Within r2SCAN+SOC, a P-for-Ge substitution (PGe) (site 4 of 4) in tetragonal Sn₅Ge₇ (P4̄m2) (1 out of 14) (remark: doubtful: it includes the strain energy of another functional's geometry) is found to have a substitutional energy of 0.38 eV.
Within r2SCAN, a Sb-for-Sn substitution (SbSn) (site 1 of 2) in trigonal Pb₃Sn₃S₂Se₄ (P3̄m1) (1 out of 12) is found to have a length of lattice vector a of 4.264 Å, a c-axis lattice parameter of 21.04 Å, a ⟨d_NN⟩ (dopant site, 6-fold coordination) of 2.957 Å and a relative change in mean atomic volume of 0.504 %.